Calculations on the (11-20) surface of LaY (space group R3m) (7.4 Å film) with r2SCAN yield a calculated energy band gap of 0.00 eV. When bulk LaY (phase not stated) is measured, the band gap is 0 eV (a metal, no gap).